DFT results

Task: estimate the r2SCAN result for an In atom (bonded to 5 O; 2.64 Å from the defect) at an O vacancy (charge 0; the missing O was bonded to 3 In and 1 Zn; nearest metals In at 1.7 Å, Zn at 1.7 Å, In at 2.3 Å, In at 2.6 Å and Ga at 3.6 Å) in InGaZnO4 with an amorphous structure (remark: not checked against measurements; a learned potential made the glass; with the core hole its sign may differ).
Answer: initial-state In 1s binding-energy shift (relative to its element's mean in the defect-free film) 0.58 eV and initial-state In 1s binding-energy shift (relative to the same atom without the defect) 0.16 eV

Q: What does r2SCAN give for an In atom (bonded to 5 O; 2.54 Å from the defect) at an O vacancy (charge +2; the missing O was bonded to 3 In; nearest metals In at 2.1 Å, In at 2.5 Å, In at 3.3 Å, In at 3.4 Å and In at 3.5 Å) in In2O3 with an amorphous structure (remark: not checked against measurements; a learned potential made the glass; includes a lasting rearrangement of the glass; without the cell's charged background, about 0.2 eV higher per unit of positive charge; with the core hole its sign may differ)?
A: The initial-state In 1s binding-energy shift (relative to its element's mean in the defect-free film) is 0.84 eV and the initial-state In 1s binding-energy shift (relative to the same atom without the defect) is 0.67 eV.

Q: What does r2SCAN give for an In atom (bonded to 5 O; 3.65 Å from the defect) at an O vacancy holding one H (charge -1; as H on metal; the missing O was bonded to 3 In; nearest metals In at 2.1 Å, In at 2.1 Å, In at 3.1 Å, In at 3.6 Å and Ga at 3.7 Å) in a-In–Ga–Zn–O with cation ratio In:Ga:Zn = 10:1:1 (remark: not checked against measurements; a learned potential made the glass; it may ionize in a larger cell; metals trap two of the electrons, and in HSE06 such forms are almost never as stable as charge +1; includes a lasting rearrangement of the glass; without the cell's charged background, about 0.2 eV higher per unit of positive charge; with the core hole its sign may differ)?
A: The initial-state In 1s binding-energy shift (relative to its element's mean in the defect-free film) is 0.09 eV and the initial-state In 1s binding-energy shift (relative to the same atom without the defect) is 0.02 eV.

Task: estimate the r2SCAN result for an In atom (bonded to 5 O; 3.46 Å from the defect) at an O vacancy holding one H (charge +1; as H on metal; the missing O was bonded to 3 In and 1 Zn; nearest metals Zn at 2.0 Å, In at 2.2 Å, In at 2.2 Å, In at 2.7 Å and Zn at 3.3 Å) in amorphous indium zinc oxide with an atomic In:Zn ratio of 1:1 (remark: not checked against measurements; a learned potential made the glass; without the cell's charged background, about 0.2 eV higher per unit of positive charge; with the core hole its sign may differ).
Answer: initial-state In 1s binding-energy shift (relative to its element's mean in the defect-free film) 0.36 eV and initial-state In 1s binding-energy shift (relative to the same atom without the defect) 0.04 eV

Task: estimate the r2SCAN result for an In atom (bonded to 5 O; 3.70 Å from the defect) at an O vacancy holding one H (charge +1; as H on metal; the missing O was bonded to 1 In, 1 Ga and 2 Zn; nearest metals Zn at 2.0 Å, Zn at 2.0 Å, In at 2.5 Å, Ga at 2.9 Å and Ga at 3.2 Å) in a-In–Ga–Zn–O with cation ratio In:Ga:Zn = 3:1:2 (remark: not checked against measurements; a learned potential made the glass; without the cell's charged background, about 0.2 eV higher per unit of positive charge; with the core hole its sign may differ).
Answer: initial-state In 1s binding-energy shift (relative to its element's mean in the defect-free film) 0.09 eV and initial-state In 1s binding-energy shift (relative to the same atom without the defect) -0.20 eV

Task: estimate the r2SCAN result for an In atom (bonded to 6 O; 3.51 Å from the defect) at an O vacancy holding one H (charge +1; as H on metal; the missing O was bonded to 1 In, 1 Ga and 2 Zn; nearest metals Zn at 1.8 Å, Zn at 2.1 Å, In at 2.5 Å, Ga at 2.9 Å and Zn at 3.4 Å) in a-In–Ga–Zn–O with cation ratio In:Ga:Zn = 4:2:3 (remark: not checked against measurements; a learned potential made the glass; without the cell's charged background, about 0.2 eV higher per unit of positive charge; with the core hole its sign may differ).
Answer: initial-state In 1s binding-energy shift (relative to its element's mean in the defect-free film) 0.66 eV and initial-state In 1s binding-energy shift (relative to the same atom without the defect) -0.03 eV

Q: What does r2SCAN give for an In atom (bonded to 6 O; to 5 O without the defect; 2.49 Å from the defect) at interstitial H (charge +1; as a hydroxyl; nearest metals In at 2.5 Å, In at 2.7 Å, In at 2.7 Å, In at 2.9 Å and In at 3.0 Å) in amorphous In-Ga oxide (In:Ga = 3:1) (remark: not checked against measurements; a learned potential made the glass; includes a lasting rearrangement of the glass; without the cell's charged background, about 0.2 eV higher per unit of positive charge; with the core hole its sign may differ)?
A: The initial-state In 1s binding-energy shift (relative to its element's mean in the defect-free film) is 0.29 eV and the initial-state In 1s binding-energy shift (relative to the same atom without the defect) is 0.33 eV.

Task: estimate the r2SCAN result for an In atom (bonded to 5 O and 1 H; to 6 O without the defect; 2.13 Å from the defect) at an O vacancy holding one H (charge +1; as H on metal; the missing O was bonded to 1 In and 2 Ga; nearest metals Ga at 1.8 Å, Ga at 2.2 Å, In at 2.5 Å, Ga at 2.8 Å and In at 3.6 Å) in amorphous indium gallium oxide with an atomic In:Ga ratio of 1:1 (remark: not checked against measurements; a learned potential made the glass; without the cell's charged background, about 0.2 eV higher per unit of positive charge; with the core hole its sign may differ).
Answer: initial-state In 1s binding-energy shift (relative to its element's mean in the defect-free film) 0.40 eV and initial-state In 1s binding-energy shift (relative to the same atom without the defect) 0.08 eV

Task: estimate the r2SCAN result for an In atom (bonded to 5 O; 2.59 Å from the defect) at interstitial H (charge +1; as a hydroxyl; nearest metals Zn at 2.6 Å, In at 2.6 Å, In at 2.6 Å, Zn at 3.0 Å and Ga at 3.0 Å) in amorphous In-Ga-Zn oxide (In:Ga:Zn = 2:1:1) (remark: not checked against measurements; a learned potential made the glass; without the cell's charged background, about 0.2 eV higher per unit of positive charge; with the core hole its sign may differ).
Answer: initial-state In 1s binding-energy shift (relative to its element's mean in the defect-free film) 0.58 eV and initial-state In 1s binding-energy shift (relative to the same atom without the defect) 0.24 eV

Task: estimate the r2SCAN result for an In atom (bonded to 5 O and 1 H; to 6 O without the defect; 2.24 Å from the defect) at an O vacancy holding one H (charge -1; as H on metal; the missing O was bonded to 4 In; nearest metals In at 1.7 Å, In at 2.2 Å, In at 2.3 Å, In at 2.6 Å and In at 3.7 Å) in a-In–Ga–Zn–O with cation ratio In:Ga:Zn = 5:1:6 (remark: not checked against measurements; a learned potential made the glass; it may ionize in a larger cell; metals trap two of the electrons, and in HSE06 such forms are almost never as stable as charge +1; without the cell's charged background, about 0.2 eV higher per unit of positive charge; with the core hole its sign may differ).
Answer: initial-state In 1s binding-energy shift (relative to its element's mean in the defect-free film) 0.17 eV and initial-state In 1s binding-energy shift (relative to the same atom without the defect) 0.01 eV

Task: estimate the r2SCAN result for an In atom (bonded to 6 O; 3.59 Å from the defect) at an O vacancy (charge +2; the missing O was bonded to 1 In and 2 Zn; nearest metals Zn at 2.2 Å, Zn at 2.3 Å, In at 2.4 Å, Zn at 3.1 Å and In at 3.1 Å) in amorphous In-Ga-Zn oxide (In:Ga:Zn = 2:1:3) (remark: not checked against measurements; a learned potential made the glass; without the cell's charged background, about 0.2 eV higher per unit of positive charge; with the core hole its sign may differ).
Answer: initial-state In 1s binding-energy shift (relative to its element's mean in the defect-free film) 0.27 eV and initial-state In 1s binding-energy shift (relative to the same atom without the defect) 0.21 eV

Q: What does r2SCAN give for an In atom (bonded to 6 O; 2.16 Å from the defect) at an O vacancy holding one H (charge +1; as H on metal; the missing O was bonded to 4 In; nearest metals In at 2.2 Å, In at 2.3 Å, In at 2.5 Å, In at 2.7 Å and Zn at 2.9 Å) in amorphous In-Zn oxide (In:Zn = 5:1) (remark: not checked against measurements; a learned potential made the glass; without the cell's charged background, about 0.2 eV higher per unit of positive charge; with the core hole its sign may differ)?
A: The initial-state In 1s binding-energy shift (relative to its element's mean in the defect-free film) is 0.17 eV and the initial-state In 1s binding-energy shift (relative to the same atom without the defect) is 0.33 eV.

Task: estimate the r2SCAN result for an In atom (bonded to 5 O; 3.87 Å from the defect) at interstitial H (charge -1; as H on metal; nearest metals Zn at 1.6 Å, In at 1.8 Å, In at 3.0 Å, Ga at 3.2 Å and In at 3.2 Å) in a-In–Ga–Zn–O with cation ratio In:Ga:Zn = 4:1:1 (remark: not checked against measurements; a learned potential made the glass; usually not the lowest form at this charge; without the cell's charged background, about 0.2 eV higher per unit of positive charge; with the core hole its sign may differ).
Answer: initial-state In 1s binding-energy shift (relative to its element's mean in the defect-free film) -0.12 eV and initial-state In 1s binding-energy shift (relative to the same atom without the defect) -0.10 eV